GLLB-SC gives an atomically thin sheet of GeSb₂SeTe₃ (ε_xx = +1%, other strain components zero, x ∥ shortest lattice vector) a hole effective mass m_h* harmonically averaged over directions of 0.271 m_e.
DFT-PBE predicts that 2H-AgGaO2 [P63/mmc] (-2.4% biaxial strain in the (0001) plane) has a lattice constant a of 2.966 Å, a cell length c of 12.63 Å, a theoretical density of 7.235 g/cm3, a mean nearest-neighbor separation of 2.032 Å, a shortest center-to-vertex distance in the Ag coordination polyhedron of 2.118 Å and a longest Ag–neighbour distance in the first coordination sphere of 2.118 Å.
DFT-PBE predicts that KSnO3 [P4mm] has a volume of 17.5 Å³/atom.
PBE+D3(BJ) predicts that Ga₄TeSe₃ [P3m1] (under biaxial strain of +1.6% in the (0001) plane) (remark: doubtful: the gap is so narrow that the bands may be crossed or inverted) has a calculated energy band gap of 0.14 eV.
DFT-r2SCAN predicts that Pb₃CdTe₄ [P4/mmm] has a volume of 33.3 Å³/atom.
r2SCAN+rVV10 predicts that W₂Mo₂S₃Te₅ [Pm] has a calculated energy band gap of 0.36 eV.
rigid-ion Morse (force field) gives Mg₄ZrGeO₈ [C2/m] a volume of 11.3 Å³/atom.
MACE-MPA-0+D3(BJ) (machine-learned potential) predicts that Na₂CaZrO₄ [C2/m] has a volume of 12.9 Å³/atom.
DFT (LDA) gives Ag₃Au₃Sn₂ [R3̄m] (remark: doubtful: it includes the strain energy of another functional's geometry) a formation energy of 0.00 eV atom⁻¹.
DFT-PBE gives SnSiGe₂O₈ [C2/c] a m_e* of 0.24 m_e.
DFT-PBE gives Li₂Si [R3̄m] (-3% strain applied along the [0001] axis) a DOS near E_F (about ±0.2 eV) of 0.197 states/eV per atom.
DFT (LDA) predicts that Re2MoO9 [P4/mmm] (+4.5% biaxial strain in the (110) plane, other dimensions held) has a DOS near E_F (about ±0.4 eV) of 0.194 states/eV per atom, an elastic strain energy of 86.02 meV atom⁻¹ and a direction-averaged in-plane stress σ_ip (positive for tension) of 21.20 GPa.
DFT-r2SCAN predicts that La-123 (LaBCO) (under biaxial strain of -1% in the (001) plane) has a volume of 13.6 Å³/atom.
PET-OMAD-S (machine-learned potential) gives HfTi₃O₈ [C222] a volume of 11.9 Å³/atom.
DFT-PBEsol predicts that Tl2TaNbO6 [P4/mmm] has a lattice constant a of 4.035 Å, a cell length c of 8.071 Å, a theoretical density of 9.838 g/cm3, a mean nearest-neighbor separation of 2.183 Å, a shortest center-to-vertex distance in the O coordination polyhedron of 2.016 Å and a longest O–neighbour distance in the first coordination sphere of 2.019 Å.
DFT-PBEsol predicts that PdNi [P3̄m1] (-3% biaxial strain in (0001), no Poisson relaxation) has a mean nearest-neighbor separation of 2.472 Å, a shortest center-to-vertex distance in the Ni coordination polyhedron of 2.377 Å and a longest Ni–neighbour distance in the first coordination sphere of 2.571 Å.